Simulation summary

Compound, Symmetry, Case, Functional, Remark, Result
La2TiN3, C2/c, -, r²SCAN, -, magnetic moment 0.00 μ_B/atom
SrSn3Te4, P4/mmm, -, r2SCAN+rVV10, -, average volume per atom 33.2 Å³/atom
MoCrAl2B2, Amm2, -, r²SCAN, -, formation energy -0.38 eV/atom
CdAsP, I212121, -, HSEsol, -, formation energy -0.12 eV/atom
ThHg2Sn, Fm-3m, (110)-oriented surface, r²SCAN, -, work function Φ 3.86 eV
B20 ruthenium monosilicide, -, (111)-oriented surface, r²SCAN, may be polar, specific surface energy 2.47 J m⁻²
Nb4V2Si5, Ibam, (121) surface, r²SCAN, -, specific surface energy 2.38 J m⁻²
ordered Cd0.8Zn0.2S, R3m, -, G₀W₀@HSE06, -, minimum direct energy gap E_g from HSE06-based G₀W₀ 2.72 eV; excess of the smallest direct quasiparticle bandgap over the fundamental one in one-shot GW from HSE06 0.00 eV